TiSi2 [I4/mmm], on the lattice of TiAl2 by WC → mean density of states in a window of roughly ±0.2 eV centred on EF 1.088 states/eV per atom, ⟨vF⟩ 3.321 10⁵ m/s
VPt2Se4Te2 [P-3m1], at 6 GPa by PBE+D3(BJ) → mean density of states in a window of roughly ±0.2 eV centred on EF 0.460 states/eV per atom, electron spin polarization in an energy window around EF 66.84 %, highest spin magnetic moment among all atomic sites 1.651 μB
CoPtGeSi [Pmn21] by LAK → mean density of states in a window of roughly ±0.2 eV centred on EF 0.164 states/eV per atom
Li2PtZn [P4/mmm] by DFT-PBE → mean density of states in a window of roughly ±0.2 eV centred on EF 0.364 states/eV per atom
rock-salt germanium carbide by vdW-DF-cx → mean density of states in a window of roughly ±0.2 eV centred on EF 0.419 states/eV per atom, ⟨vF⟩ 6.975 10⁵ m/s
TiCo2Al2 [I4mm], uniaxial [100] strain of +2% by DFT-PBE → mean density of states in a window of roughly ±0.2 eV centred on EF 0.758 states/eV per atom
La2WS6 [R-3], at 1.5 GPa by rSCAN (remark: doubtful) → mean density of states in a window of roughly ±0.2 eV centred on EF 0.116 states/eV per atom
CoPdB [Fmmm] by DFT-PBEsol → mean density of states in a window of roughly ±0.2 eV centred on EF 0.862 states/eV per atom, electron spin polarization in an energy window around EF -45.97 %, highest spin magnetic moment among all atomic sites 0.955 μB